DFT results

the reaction NH2N* → NHN* + H* on Mo/N-terminated β-Mo2N(001) | rev-vdW-DF2 (remark: not checked against measurements) | ΔE of reaction with adsorbates at infinite separation -0.71 eV
freestanding HfO₂ membrane with (110) faces and 8 cation layers, derived from the monoclinic P21/c polymorph, -3% in-plane biaxial strain, unpassivated | r2SCAN+rVV10 (remark: not checked against measurements; the k-mesh can miss a band edge) | mean electron affinity χ of the two faces, referenced to the bulk conduction band minimum 1.45 eV
CuAu-type In₀.₅Ga₀.₅As, Tiᵢ center, ordered alloy, lowest-energy configuration along the migration path | HSE06 hybrid DFT (remark: a rival form or path lies close; not checked against measurements) | relaxation volume at charge +2, Fermi level at the top of the valence band 15.3 Å3 | charge-state +2 relaxation volume, Fermi level pinned to the conduction band edge 48.5 Å3
amorphous Si₃N₄ surface with 4.3 NH₂ nm⁻² and 4.3 NH nm⁻², reaction butanal → C4H8O* (in which the surface's Si-N bond parts), supercell area 1.16 nm², p_gas = 10 Pa | transition-state theory on r2SCAN+rVV10 (remark: this method missed its lab check on sticking probabilities; its edge-sharing tetrahedra may be unusually reactive; one patch of a glass that a learned potential made; the product can fall back, so it assumes a further step that takes 1 s; the slab has a lower form) | log10 of the net rate per site in s⁻¹ at 150 °C, for this reaction in the absence of competing ones -3.8 | log10 of the net rate per site in s⁻¹ at 250 °C, for this reaction in the absence of competing ones -3.4 | log10 of the net rate per site in s⁻¹ at 350 °C, for this reaction in the absence of competing ones -3.2 | log10 of the net rate per site in s⁻¹ at 450 °C, for this reaction in the absence of competing ones -4.2
one Au adatom on pristine θ-TaN(0001) with Ta termination | rev-vdW-DF2 (remark: the same calculation in r2SCAN+rVV10 missed its lab check on metal adatoms) | adatom adsorption energy E_ads (gas-phase atom as zero, negative if bound) -4.333 eV
amorphous oxide of In and Zn in the atomic ratio 1:1, 9 O atoms (those within 4 Å of the defect) at an O vacancy (charge +2; the missing O was bonded to 2 In and 1 Zn; nearest metals In at 2.1 Å, Zn at 2.2 Å, In at 2.3 Å, Zn at 2.9 Å and In at 2.9 Å) | r2SCAN meta-GGA (remark: not checked against measurements; a learned potential made the glass; without the cell's charged background, about 0.2 eV higher per unit of positive charge) | average initial-state O 1s core-level binding energy shift relative to the same atoms in the defect-free structure 0.34 eV
amorphous phase of In-Ga-Zn-O with 10:1:1 cation stoichiometry, O atom (bonded to 3 In and 1 Ga; 3.17 Å from the defect) at an O vacancy (charge 0; the missing O was bonded to 4 In; nearest metals In at 1.7 Å, In at 2.3 Å, In at 2.6 Å, In at 2.7 Å and Ga at 3.4 Å) | r2SCAN meta-GGA (remark: such values missed their lab check; a learned potential made the glass; it may ionize in a larger cell) | electric quadrupole coupling constant C_Q of the O-17 nucleus 2.29 MHz | EFG tensor asymmetry 0.63
Al3Sc [Pm-3m], free-standing 1.18 nm thick (111) film, 5 atomic layers, with 3.5 H atoms/nm² adsorbed in an ordered layer on the top face | PBEsol on rescaled r2SCAN geometries (remark: this method missed its lab check on elements' work functions) | WF (avg. of top and bottom faces) 4.23 eV
gas-phase addition of CH₃OH to MoO₂I₂ to form Mo(OHCH₂O)(OH)I₂ | ωB97X-D3(BJ) | net atomic charge of Mo in the product from Hirshfeld population analysis 0.59 e | net atomic charge of C in the product from Hirshfeld population analysis 0.08 e
pseudomorphic Ti film on Mg(0001) | RPBE (remark: the same calculation in r2SCAN+rVV10 missed its lab check on wetting; a layer relaxed to another structure in this method) | layer-resolved formation energy per atom, ML 3, relative to unstrained bulk metal 0.27 eV
wurtzite AlN, N_{Al} center, charge +2, C3v symmetry, atom: the defect's N, with 4 N as neighbours | PBEsol at r2SCAN's lattice | Einstein wavenumber ν̃_E in the stiffest direction with the remaining atoms held fixed 648 cm^-1
wurtzite AlN with Sr on 12.5% of the cation sites and Zr on 12.5% of the cation sites, stress-free, one quasi-random Al36Sr6Zr6N48 cell | r2SCAN+rVV10 | mean in-plane Born effective charge of Al (plane normal to c) 2.63 e | mean Z*∥(Al), parallel to c 2.73 e | mean in-plane Born effective charge of Zr (plane normal to c) 3.80 e | mean Z*∥(Zr), parallel to c 4.05 e | mean in-plane Born effective charge of Sr (plane normal to c) 2.28 e | mean Z*∥(Sr), parallel to c 2.29 e
wurtzite AlN with 33.3% Lu on the cation sublattice, (0001) film, -1% biaxial strain, one Al₃₂Lu₁₆N₄₈ SQS, single-domain | r2SCAN meta-GGA (remark: not checked against measurements) | stiffness tensor element c11 291 GPa | stiffness tensor element c12 142 GPa | stiffness tensor element c13 128 GPa | stiffness tensor element c33 249 GPa | stiffness tensor element c44 82 GPa
Cu_2 supported on Ge(100)(2×1)-H, two H per dimer (one on each dimer atom), most stable 3D or vertical isomer | r2SCAN+rVV10 | shortest Cu-Cu distance in the cluster 2.22 Å | nearest-neighbor distance to a surface Ge atom 2.35 Å | Q_Bader of the cluster -0.10 e | net Hirshfeld spin moment of the cluster 0.0 μB | adhesion energy from a single-point free-cluster reference at the supported geometry (positive if bound) 1.94 eV
wurtzite GaN with In on 33.3% of the cation sites, (0001) film at +1% biaxial strain, one quasi-random Ga32In16N48 cell | r2SCAN meta-GGA (remark: the same calculation in r2SCAN+rVV10 missed its lab check) | high-frequency relative permittivity ε∞ perpendicular to c 6.25 | out-of-plane optical dielectric constant (parallel to c) 6.37
La3Ni4Si4 [Immm], r2SCAN structure, axes a < b < c | LAK + Boltzmann transport with a constant relaxation time (remark: the same calculation in r2SCAN missed its lab check on Hall coefficients for a constant mean free path; a component's sign depends on the scattering that is assumed) | ordinary RH at 295 K (H ∥ a, low-field limit, negative if electron-like) 2.12 ×10⁻¹⁰ m³/C | ordinary RH at 295 K (H ∥ b, low-field limit, negative if electron-like) 4.58 ×10⁻¹⁰ m³/C | low-field ordinary Hall coefficient RH at 295 K for B ∥ c -1.21 ×10⁻¹⁰ m³/C | directional mean of the ordinary Hall coefficient for ωcτ ≪ 1 at 295 K (RH < 0 for electrons) 1.83 ×10⁻¹⁰ m³/C